DFT results

Crystal, Space group, System, Functional, Remark, Result
NbReSi, "P-62m, no. 189", -, AM05, -, electronic DOS in a window of about ±0.2 eV centered on the Fermi energy 0.706 states/eV per atom
(1 0 0) Cd3SSe2 surface, "Imm2, no. 44", t_film = 8.6 Å, PBE, -, computed lowest direct band-gap energy E_dir 1.448 eV
(0 1 0) MgLa2TiO6 surface, "P2_1/c, no. 14", t_film = 5.6 Å, PBEsol, -, ionization potential (IP) 5.3 eV
GaAl2P2As, "P3m1, no. 156", "neutral Cu interstitial, 24-atom simulation cell", HSE06, doubtful, computed widest DOS gap near the Fermi level EF 1.413 eV; total spin magnetic moment of the cell 0.500 μ_B; maximum site-projected spin moment 0.018 μ_B